Calculated properties

crystal	space group	case	theory	result
Ti7NiSi8	Cm	+1.6% biaxial strain in the (100) plane, other dimensions held	MACE-MPA-0 (machine-learned potential)	energy relative to the unstrained structure 6.985 meV per atom; average in-plane stress (σxx + σyy)/2 (tensile > 0) 4.663 GPa
SiSn	R3m	+5.4% shear strain between [1-100] and [11-20]	PET-OMat-S (machine-learned potential)	energy relative to the unstrained structure 7.977 meV per atom; shearing stress (τ) 1.706 GPa
HfO₂ (hafnium(IV) oxide)	P4₂/nmc	ε_biax = -1.2% in the (001) plane	DFT-PBEsol	energy relative to the unstrained structure 6.454 meV per atom; average in-plane stress (σxx + σyy)/2 (tensile > 0) -7.708 GPa
chalcopyrite silver aluminium diselenide	-	ε_biax = +1.5% in the (110) plane	DFT-PBE	energy relative to the unstrained structure 2.930 meV per atom; average in-plane stress (σxx + σyy)/2 (tensile > 0) 1.246 GPa
Pd₂Cu₃	P4/mmm	+3.38% [110]/[001] shear strain	PET-MAD-S 1.6 (machine-learned potential)	energy relative to the unstrained structure 4.406 meV per atom; shearing stress (τ) 3.288 GPa
Al₃InAs₄	P4̄3m	+0.5% axial strain in the [110] direction	DFT-r2SCAN	energy relative to the unstrained structure 0.200 meV per atom; uniaxial normal stress (compression negative) 0.532 GPa
SnSSe	P63mc	-1.5% biaxial strain in the (0001) plane	PBE+D3	energy relative to the unstrained structure 4.676 meV per atom; average in-plane stress (σxx + σyy)/2 (tensile > 0) -2.029 GPa
Nb₂AsP	Imm2	-1% axial strain in the [001] direction	SevenNet-0 (machine-learned potential)	energy relative to the unstrained structure 0.683 meV per atom; uniaxial normal stress (compression negative) -1.282 GPa
14H-carborundum	-	ε_biax = +1.5% in the (101̄0) plane	Vashishta (force field)	energy relative to the unstrained structure 6.337 meV per atom; average in-plane stress (σxx + σyy)/2 (tensile > 0) 6.329 GPa
Ti2TaRu3	Cmmm	+2.25% shear strain between [001] and [100]	PET-OMAD-S (machine-learned potential)	energy relative to the unstrained structure 2.164 meV per atom; shearing stress (τ) 2.081 GPa
TiTaGe₂Si₂	F222	uniaxially strained by -2.25% along [100], zero transverse strain	PET-OMat-S (machine-learned potential)	energy relative to the unstrained structure 7.149 meV per atom; uniaxial normal stress (compression negative) -6.862 GPa
Sn5Ge11	Pm	+0.8% biaxial strain in the (001) plane	DFT-PBEsol	energy relative to the unstrained structure 1.175 meV per atom; average in-plane stress (σxx + σyy)/2 (tensile > 0) 1.021 GPa